Q: What does r2SCAN meta-GGA give for an O atom (bonded to 3 Ga at 1.84 to 1.86 Å) in low-density amorphous InGaZnO4 (5.53 g/cm³) (quenched sample no. 1, free of defects) (remark: such values missed their lab check; a learned potential made the glass)?
A: The ¹⁷O quadrupolar coupling constant C_Q is 4.99 MHz and the electric field gradient asymmetry parameter is 0.22.